First-principles data

[r2SCAN+U] Cu2ZnNiO5 (space group Pna21): magnetic moment per atom = 0.00 μ_B/atom
[r2SCAN] MnFe₂Pd (space group P4mm): average volume per atom = 13.4 Å³/atom